Simulation summary

* InGaZnO4 (P2/m), N on O's site next to a vacancy of O, Ga and Zn ordered in rows, charge +1, on the O site with 2 Ga at 1.88 to 2.15 Å and 2 Zn at 1.97 Å: r2SCAN meta-GGA (remark: such values missed their lab check) O 1s E$_{B}$(defective) − E$_{B}$(pristine) in the initial-state picture for an atom 4.3 Å from the defect centre 0.26 eV
* hydroxylated α-cristobalite SiO$_{2}$(101) (single silanols, 4.9 OH/nm²), C atom (in C4H12N2Si; bonded to 2 H and N) of the adsorbed product of the step O-SiH(NMe2)2* + H → O-SiH(NMe2)(NMeCH2)* + H2 (earlier: SiH(NMe2)3 binds at O-H and loses NMe2 as HNMe2), areal coverage of 0.61 per square nanometer: HSE06 ΔSCF on r2SCAN+rVV10 geometries (remark: not checked against measurements; the product may have lower forms; about the mean of a spin-split line) C 1s binding energy shift with respect to C bound to 3 H and one N in gaseous tris(dimethylamino)silane -0.58 eV
* bare anatase TiO2(101), Cl atom (bonded to Ti of the surface; one of 2 alike) of the adsorbed product of the step HfCl3* → HfCl2* + Cl* (earlier: HfCl4 dissociates at its bond to Cl), coverage 0.86 per nm²: r2SCAN ΔSCF on r2SCAN+rVV10 geometries (remark: its lab check passed, but had no case like this; the product may have lower forms) BE(Cl 2p3/2) relative to E$_{vac}$ of the surface prior to adsorption (single-line experimental calibration) 203.06 eV
* fluorine-doped silicate glass (SiOF) with 7 at% F (Si$_{36}$F$_{8}$O$_{68}$ supercell), one HF molecule, most stable site in a single supercell, center 2.51 Å from the nearest unperturbed host atom, shortest guest–host distance d(H–F) = 1.76 Å: r2SCAN+rVV10 (remark: not checked against measurements; the glass is a bond-switching model) insertion energy (from the gas phase, negative when bound) -0.48 eV, E$_{sol}$(with ZPE) − E$_{sol}$(without ZPE) 0.07 eV
* SiF-covered Si-terminated HfSi(210) surface (cell axes b < c < a), 1.07 nm² surface supercell: rev-vdW-DF2 work function for an areal density of 3.7 adsorbates per nm² 5.49 eV, adsorbate Bader charge, averaged over the adlayer, at 3.7 adsorbates/nm² -0.27 e, work function for an areal density of 7.5 adsorbates per nm² 6.25 eV, adsorbate Bader charge, averaged over the adlayer, at 7.5 adsorbates/nm² -0.25 e, work function for an areal density of 9.4 adsorbates per nm² 6.37 eV, adsorbate Bader charge, averaged over the adlayer, at 9.4 adsorbates/nm² -0.23 e
* orthorhombic antipolar Hf$_{0.5}$Zr$_{0.5}$O$_{2}$ (space group No. 61, Pbca) containing magnesium on 3.12% of its cation sites and charge-balancing oxygen vacancies on 1.56% of its O sites, lattice-matched to the polar phase's (111) plane under -3% biaxial strain, own minimum-energy orientation, cation disorder from a single Zr$_{16}$Hf$_{15}$MgO$_{63}$ SQS: r2SCAN meta-GGA (remark: not checked against measurements) pseudocubic short-axis length 4.981 Å, median of the three pseudocubic lattice parameters 5.044 Å, longest pseudocubic lattice constant 5.189 Å
* 12-cation-layer α-Al$_{2}$O$_{3}$(10$\bar{1}$0) slab (corundum, R$\bar{3}$c) in vacuum, indexed with a = 4.8 Å, b = 4.8 Å, c = 13.0 Å, clean slab biaxially strained by +2%: PBEsol on r2SCAN+rVV10 geometries (remark: not checked against measurements) surface energy per unit area (mean of both faces, relative to the equally strained crystal) 2.2 J m-2, energy relative to the bulk α (corundum, R-3c) phase without strain 387.7 meV per cation, energy of the equally strained crystal that it was cut from relative to the bulk α (corundum, R-3c) phase without strain 13.3 meV per cation, absolute value of the vacuum-level discontinuity across the film 0.00 eV
* AsH3 adsorbed on fluorinated monoclinic HfO2(-111), with 18.3 F per nm², coverage 0.76 per nm², intact: ωB97M-V//r2SCAN+rVV10 (remark: not checked against measurements; the surface is metastable, as it has a lower form; a bond of the surface opens) adsorption energy (negative if bound) -0.54 eV